Compound & Space group & System & Theory & Magnetic moment per atom [μ_B/atom] \\
\hline
Ni2BiSbO8 & Immm & on the lattice of Fe2BiSbO8 & r²SCAN & 0.0 \\
Mn$_{2}$HfBa$_{3}$O$_{9}$ & P-3m1 & +4.5% shear deformation between [0001] and [11-20] & TASK & 0.0 \\
IrY$_{6}$S$_{12}$ & R-3 & - & HSE06 & 0.2 \\
NbMnS$_{4}$ & P2/m & with the lattice vectors of NbWS$_{4}$ & rev-vdW-DF2 & 0.4 \\
MnHgTe$_{2}$ & P3m1 & with the lattice vectors of HgZnTe$_{2}$ & LDA+SOC & 1.2 \\
CoAlF6 & #148 & - & optB88-vdW & 0.5 \\
Pd$_{4}$CoFe & P2$_{1}$/m & - & r²SCAN & 1.1 \\
wolframite-type manganese molybdate & - & (001) biaxial strain, ε = -1.5% & GGA-PBEsol & 0.8 \\